Formula; Symmetry; System; Functional; Lattice constant a [Å]; Lattice constant b [Å]; Lattice constant c [Å]; Mean distance from the doped site to its 4 nearest neighbours [Å]; Change in volume per atom [%]
AgCd2GaS4; Pmn21; Ni substituting for Ga, 1 in 4; HSE; 8.180; 6.936; 6.628; 2.235; -0.714
indium gallium phosphide (In3GaP4); Pm, No. 6; germanium at the phosphorus position (site 3 of 4), substituted fraction x = 1/16; r²SCAN; 6.768; 4.061; 7.123; 2.568; 0.663